ωB97M-V//r²SCAN+rVV10 predicts that the reaction O-[C4H12NSi]* + HfCp(NMe2)3 → O-Hf(C5H5)(NMe2)2* + [C4H12NSi]NMe2 (HfCp(NMe2)3 = (cyclopentadienyl)tris(dimethylamido)hafnium) at a full inhibitor layer of bis(dimethylamino)dimethylsilane (bound by SiMe2(NMe2)2 + H* → SiC4H12N* + C2H7N; 2.1 per nm²), less one molecule per cell, on amorphous SiO2 with 4.1 OH per nm² (1.45 nm² cell) (remark: not checked against measurements; one patch of a glass that a learned potential made; the reference layer relaxed to a lower form; the slab has a lower form) has a TS energy relative to separated reactants of 0.96 eV, an E_a from the adsorbed state of 1.94 eV, a ΔE, separated reactants → adsorbed products of -0.45 eV and a ΔE_rxn (separated reactants → separated products) of -0.60 eV.
PBE0-D3(BJ) on r²SCAN+rVV10 geometries gives the reaction Si-O + H2 → Si-H + H-O of one molecule with one Si-O bond in vitreous Si2N2O (one site selected for low final-state energy, d(Si–O) = 1.68 Å, ∠Si–O–Si = 89°, attacked Si with 3 O and 1 N neighbors, leaving O with 2 Si) (remark: barely checked against measurements; a learned potential made the glass; probably about 0.2 eV too low, to judge by coupled cluster on molecules) a transition-state energy relative to the gas-phase molecule and pristine glass of 2.20 eV and a reaction barrier measured from the molecule's most stable state beside the bond of 1.97 eV.